Simulation summary

Task: estimate the PET-OMat-S (machine-learned potential) result for the Rb₂LiCoCl₆ (112̄0) surface (space group No. 164) (10.3 Å film).
Answer: surface formation energy 0.2 J/m^2

Q: What does r2SCAN+SOC give for neutral Ti on the Sn site in Ti₂CuSn (space group No. 123) (32-atom cell)?
A: The DOS within ~0.4 eV of EF is 1.020 states/eV per atom.

Task: estimate the DFT-r2SCAN result for a neutral Au-on-Rh antisite in La2Rh2Au (space group Cmmm) (25-atom cell).
Answer: average outward relaxation of the first-neighbor shell around the defect 0.095 Å and maximum host-atom displacement 0.168 Å

Task: estimate the DFT-HSE06 result for neutral Si on the Pd site in Ba₂Pd₆SiAs (space group No. 166) (30-atom cell).
Answer: DOS within ~0.4 eV of EF 0.286 states/eV per atom

Task: estimate the DFT-PBEsol result for PtSnS (space group No. 29).
Answer: ΘD (elastic) 320.7 K

Q: What does PET-OMAD-S (machine-learned potential) give for Ga₂AlB₂As₅ (space group No. 160)?
A: The minimum optical phonon frequency ω_min at the Γ point (imaginary modes negative) is 46.22 cm⁻¹.

Task: estimate the PET-MAD-S 1.6 (machine-learned potential) result for the (100) surface of Zr3CP (space group Cmcm) (5.2 Å film).
Answer: surface formation energy 2.6 J/m^2

Task: estimate the DFT-r2SCAN result for Zr substituting for W in WZnAl₂ (space group No. 119) (1 in 9).
Answer: cell length a 3.720 Å, lattice constant c 8.531 Å, mean dopant–neighbour distance over the 12 closest atoms 2.804 Å and per-atom volume change ΔV/V0 1.814 %

Q: What does DFT-r2SCAN give for the AgSnMnTe₃ (1 0 0) surface (space group No. 11) (15.1 Å film)?
A: The magnetic moment per atom is 0.7 μB per atom.

Q: What does DFT-HSE06 give for La₄PdPSeS (space group No. 10)?
A: The volume per atom is 27 Å3/atom.

Q: What does MACE-MPA-0 (machine-learned potential) give for Ti₂TaC₂N (space group No. 164)?
A: The single-crystal elastic constant C44 is 192.0 GPa, the polycrystalline Poisson's ratio ν (Hill average) is 0.242, the polycrystalline longitudinal elastic wave velocity vl is 8.141 km s⁻¹, the S-wave velocity of the polycrystalline material is 4.751 km s⁻¹ and the ΘD (elastic) is 720.3 K.

Experiment gives Nb3Al (Pm-3n) a = 5.198 Å and a density of 7.3 g/cm³ (A15).
Task: estimate the DFT-r2SCAN result for A15 Nb₃Al.
Answer: cell length a 5.179 Å, mass density 7.309 g cm⁻³, ⟨dNN⟩ 2.666 Å and mean nearest-neighbour (NN) distance of aluminum for a coordination number of 12 2.895 Å

Q: What does DFT-HSE06 give for a neutral Cu-on-Ag antisite in AgCu4In (space group F-43m) (24-atom cell)?
A: The DOS within ~0.4 eV of EF is 0.283 states/eV per atom.

Task: estimate the MACE-MPA-0 (machine-learned potential) result for Nb10Mo (space group C2/m).
Answer: volume per atom 18 Å3/atom

Q: What does rVV10 give for ZrTiSeTe₃ (space group No. 6)?
A: The bulk modulus B0 is 31 GPa.

Task: estimate the DFT-HSE06 result for the HfNbTi₂C₄ (0 1 0) surface (space group No. 8) (7.8 Å film).
Answer: calculated band gap 0.0 eV

Q: What does DFT-PBEsol give for CaHf2Ni9 (space group C2/m)?
A: The DOS within ~0.4 eV of EF is 1.068 states/eV per atom, the spin polarization near the Fermi level is -5.35 % and the max. atomic spin moment ms is 0.082 μ_B.

Q: What does BEEF-vdW give for neutral Cu on the Al site in Rh₂CuAl (space group No. 123) (32-atom cell, from the pure elements) (remark: doubtful: it includes the strain energy of another functional's geometry)?
A: The E_form is 2.5 eV.

Task: estimate the DFT-HSE06 result for a neutral Li vacancy in Na2LiIrCl6 (space group R3) (40-atom cell, from the pure elements) (remark: doubtful: it includes the strain energy of another functional's geometry).
Answer: E_form 4.3 eV

Task: estimate the DFT-r2SCAN result for the Co₃AuSn₂ (101̄0) surface (space group No. 164) (11.2 Å film).
Answer: DOS within ~0.2 eV of EF 0.573 states/eV per atom, spin polarization near the Fermi level -32.17 % and max. atomic spin moment ms 1.971 μ_B

Q: What does DFT-r2SCAN give for neutral interstitial B in MgGa₅ (space group No. 12) (36-atom cell, Mg-rich)?
A: The E_form is 1.3 eV.

Q: What does DFT-r2SCAN give for LaAu2In (space group P63/mmc)?
A: The volume per atom is 24 Å3/atom.

Q: What does DFT-r2SCAN give for the (100) surface of ZrPt2Si2 (space group P4/nmm) (5.8 Å film)?
A: The work function Φ is 4.7 eV.

Q: What does DFT-HSE06 give for As substituting for Ge (site 3 of 4) in Ge₄C (space group No. 166) (1 in 24)?
A: The DOS within ~0.4 eV of EF is 0.129 states/eV per atom.

Q: What does PET-MAD-S 1.6 (machine-learned potential) give for Ti₂Pt (space group No. 139)?
A: The bulk modulus B0 is 144 GPa.

Task: estimate the r2SCAN+rVV10 result for the neutral Fe vacancy (site 4 of 4) in Fe₄Co₅Ni₇ (space group No. 10) (32-atom cell, from the pure elements) (remark: doubtful: it includes the strain energy of another functional's geometry).
Answer: E_form 2.4 eV

Q: What does DFT-r2SCAN give for GeSiC₃ (space group No. 8)?
A: The cell length a is 5.212 Å, the length of lattice vector b is 16.13 Å and the lattice constant c is 2.809 Å.

Task: estimate the DFT-HSE06 result for the SrCuSb (112̄0) surface (space group No. 194) (6.7 Å film).
Answer: conduction band minimum below the vacuum level 3.2 eV

Q: What does DFT-HSE06 give for the neutral Rb vacancy (site 1 of 2) in RbTe (space group No. 189) (36-atom cell)?
A: The max. atomic spin moment ms is 0.094 μ_B.

Task: estimate the DFT-r2SCAN result for the neutral Mo vacancy (site 3 of 5) in WMo₅Ir₄Pt₂ (space group No. 25) (48-atom cell, from the pure elements).
Answer: E_form 3.4 eV

Task: estimate the DFT-r2SCAN result for the (10-11) surface of Ag5Cu4 (space group P-3m1) (9.5 Å film).
Answer: DOS within ~0.2 eV of EF 0.275 states/eV per atom

Q: What does mBJ give for CdSnPSb (space group Cc)?
A: The calculated widest gap in the density of states around EF is 0.495 eV and the calculated HOMO-LUMO energy gap ΔEHL is 0.495 eV.